Calculated properties

Q: What does RPBE give for Cu(100) with adsorbed NH2 and no other surface species or termination layer (coverage 0.99 per nm², intact)?
A: The shortest N_ads–Cu_surf bond distance is 1.98 Å.